3-atom W nanocluster on a bare rutile TiO2(110) support, most stable structure located, not reacted with the substrate; DFT-PBEsol (remark: the same calculation in r2SCAN+rVV10 missed its lab check; rests on an intact structure that is metastable against reacting with the surface; depends on the slab's thickness); energy per atom to break the cluster up completely into isolated adatoms on the surface 1.34 eV; detachment energy of one atom to an isolated adatom 2.10 eV; E_form per atom (vs. bulk metal) 3.17 eV; cohesive energy per atom of the adsorbed cluster, including its bonding to the surface, vs. free atoms (positive = bound) 5.98 eV
3-atom Al cluster on hydroxylated monoclinic HfO2(-111), with 2.3 terminal OH and 2.3 bridging OH per nm², most stable structure located, not reacted with the substrate; rev-vdW-DF2 (remark: the same calculation in r2SCAN+rVV10 missed its lab check; rests on an intact structure that is metastable against reacting with the surface); energy per atom to break the cluster up completely into isolated adatoms on the surface 0.17 eV; detachment energy of one atom to an isolated adatom 0.55 eV; E_form per atom (vs. bulk metal) 1.04 eV; cohesive energy per atom of the adsorbed cluster, including its bonding to the surface, vs. free atoms (positive = bound) 2.31 eV
cluster of 3 ruthenium atoms on a silanized, (101)-oriented α-cristobalite SiO2 substrate with 2.4 trimethylsilyloxy and 2.4 OH groups per square nanometre, most stable structure located, not reacted with the substrate; rev-vdW-DF2 (remark: the same calculation in r2SCAN+rVV10 missed its lab check; may include a change of the surface itself; an atom lies within the surface; rests on an intact structure that is metastable against reacting with the surface); energy per atom to break the cluster up completely into isolated adatoms on the surface 2.08 eV; detachment energy of one atom to an isolated adatom 3.57 eV; E_form per atom (vs. bulk metal) 4.02 eV; cohesive energy per atom of the adsorbed cluster, including its bonding to the surface, vs. free atoms (positive = bound) 3.14 eV
cluster of 2 Nb atoms on W(110) precovered with 0.5 ML of O at threefold sites in a (2×1) pattern, lowest-energy structure found, surface reactions included; r2SCAN+rVV10 (remark: this method missed its lab check; it reacts with the surface, and a lower structure may well be missing); energy per atom to break the cluster up completely into isolated adatoms on the surface 1.04 eV; E_form per atom (vs. bulk metal) 0.16 eV; cohesive energy per atom of the adsorbed cluster, including its bonding to the surface, vs. free atoms (positive = bound) 6.60 eV